HSE06 run on tetragonal Ga2MgGeN4 in No. 121 finished: HSE06 Fermi surface complexity factor for electrons = 1, HSE06 electron effective mass along the lightest direction = 0.22 m₀, effective mass m* of electrons along the axis of largest mass from the HSE06 hybrid functional = 0.23 m₀, HSE06 minimum direct CB1–CB2 splitting near the CBM = 1 eV, assured N_v*K* for electrons (HSE06) = 1, assured HSE06 electron DOS effective mass = 0.22 m₀
r2SCAN+rVV10 run on rhombohedral AuGeAsTe in No. 160 finished: magnetic moment = 0.0 μ_B/atom
r2SCAN+rVV10 run on tetragonal Mg3Se2S in No. 119, neutral Mg vacancy defect, magnesium chemical potential at its upper limit finished: E_form = 5.8 eV
r2SCAN+rVV10 run on tetragonal Al2GaCo(111) slab in No. 136, spin polarization neglected finished: work function Φ = 4.5 eV
r2SCAN+rVV10 run on SbC2N2F5 in Cmcm, (131) surface finished: surface energy σ = 0.1 J m⁻²
r²SCAN run on monoclinic LaKSiO4 in No. 14 finished: ρ = 4.62 g/cm3, decomposition energy (negative if stable) = -32 meV/atom, cohesive energy per atom = 6.15 eV atom⁻¹
r²SCAN run on tetragonal SnCrW in No. 129 finished: computed E_gap = 0.0 eV
r²SCAN run on V2PtC in P63/mmc, (0001) surface finished: surface energy σ = 2.3 J m⁻²
r²SCAN run on trigonal V14Ta3S32 in No. 164 finished: mean atomic volume = 19 A^3/atom
r2SCAN, harmonic run on orthorhombic trisodium orthovanadate in No. 74 finished: r2SCAN wavenumber of the lowest Γ-point optical phonon (negative when imaginary) = 64 cm^-1, highest q = 0 phonon frequency from the analytic part of the r2SCAN dynamical matrix = 848 cm^-1, lowest cell-doubling phonon frequency (r2SCAN, negative if imaginary) = 38 cm^-1, r2SCAN most negative phonon frequency (0 if no imaginary modes) = 0 cm^-1, max. phonon freq. (r2SCAN) = 901 cm^-1, mean phonon wavenumber at the r²SCAN level = 341 cm^-1
r2SCAN+rVV10 run on monoclinic Pd6B in No. 15 finished: shear elastic modulus = 44 GPa, Young's modulus of elasticity = 122 GPa
r²SCAN run on rhombohedral ScRbO2 in No. 166 finished: computed minimum direct energy gap = 4.21 eV
r2SCAN+rVV10 run on Ga2SeS2 in P-3m1 finished: mean atomic volume = 21 A^3/atom
r²SCAN run on orthorhombic Ti2MnO6 in No. 58, neutral O vacancy defect finished: total magnetic moment change ΔM upon vacancy formation = 2 Bohr magnetons
r2SCAN+D4 run on hexagonal Nb2S(0001) slab in No. 194 (remark: perhaps lowered by a distortion) finished: surface energy σ = 2.2 J m⁻²
G0W0 with the Bethe-Salpeter equation (from r2SCAN) run on cubic strontium metasilicate in No. 221 (remark: estimated for the indirect exciton, with the direct one at 6.32 eV) finished: computed optical bandgap at the G0W0/BSE level = 5.58 eV